DFT results

compound & space group & theory & theoretical energy band gap [eV] \\
\hline
Hf2Mo2CN3 & P4/mmm & HSE06 & 0.0 \\